Computed values

At the GGA-PBEsol level, trigonal Ir₂SrBa₃O₉ in P3̄m1 shows a density of states within about 0.4 eV of the Fermi level of 0.426 states/eV per atom, a spin polarisation near the Fermi level of -12.00 % and a largest spin moment on one atom of 0.784 μB.

According to BEEF-vdW, tetragonal CrZr₈ in I4/mmm has a density of states within about 0.2 eV of the Fermi level of 1.552 states/eV per atom.